Computed values

DD-PBE0 on HSE06 geometries run on monoclinic ZrO2 (P21/c), Ta on Zr's site next to Y on Zr's site, charge -1, spin 1/2, about C1 symmetry, nucleus: O with 1 Ta at 2.03 Å and 2 Zr at 2.09 to 2.15 Å, 2.03 Å from the atom with the most spin finished: isotropic part of the ¹⁷O hyperfine tensor = 3.96 MHz, anisotropic part b of the ¹⁷O hyperfine interaction (A∥ = a_iso + 2b) = -2.68 MHz, electric quadrupole interaction constant eQV_zz/h of O-17 = -1.62 MHz, Voronoi spin population of the atom = 0.031 electrons
DD-PBE0 on HSE06 geometries run on monoclinic HfO2 (P21/c), Sr on Hf's site next to interstitial Li, charge 0, spin 1/2, about C1 symmetry, nucleus: O with 1 O at 2.11 Å and 4 Hf at 2.17 to 2.70 Å, with the most spin (remark: this charge is never the stable one) finished: isotropic part of the ¹⁷O hyperfine tensor = -76.3 MHz, anisotropic part b of the ¹⁷O hyperfine interaction (A∥ = a_iso + 2b) = -87.6 MHz, electric quadrupole interaction constant eQV_zz/h of O-17 = -8.30 MHz, Voronoi spin population of the atom = 0.536 electrons